PBEsol run on ScAlN2 in P4/mmm, no. 123 finished: atomic volume = 9.9 A^3/atom
r²SCAN run on VNb5 in Cmmm, no. 65, pressure: 7.5 GPa finished: atomic volume = 16.6 A^3/atom
PBEsol run on Zr2CoGe in P2_1/m, no. 11 finished: atomic volume = 17.3 A^3/atom
Stillinger-Weber (force field) run on Zn3Hg3Se5Te in P3m1, no. 156 finished: atomic volume = 26.1 A^3/atom
MS0 run on LiNiAl2 in Fm-3m, no. 225 finished: atomic volume = 12.4 A^3/atom
MACE-MPA-0 (machine-learned potential) run on V5RhAl2 in P-4m2 finished: atomic volume = 13.8 A^3/atom
r2SCAN+SOC run on Ca4PSbBr2 in P2/m, no. 10 finished: atomic volume = 29.6 A^3/atom
PET-OMAD-S+D3(BJ) (machine-learned potential) run on SrCa2NAs in P4/mmm, no. 123 finished: atomic volume = 21.5 A^3/atom